- [Ag(HSO4)(H2O)3] in water, roughly tetrahedral, singlet, ligand bound by 1 sulfuryl O, protonated at sulfuryl O; ligand, in any protonation state: sulfate: B3LYP-D4/C-PCM with no outer waters bond length from Ag to the ligand's sulfuryl O 2.514 Å, shortest Ag–OH2 bond length 2.292 Å, longest Ag–OH2 bond length 2.578 Å